gas-phase reaction [In(NMe2)3]2 → 2 In(NMe2)3 | ωB97M-V//PBE0-D3(BJ) (remark: not checked against measurements) | dissociation enthalpy (T = 298 K): 203.9 kJ mol⁻¹ | ΔGr at 298 K and 1 bar: 138 kJ mol⁻¹ | ΔGr at 500 K and 1 bar: 95 kJ mol⁻¹ | ΔGr at 700 K and 1 bar: 53 kJ mol⁻¹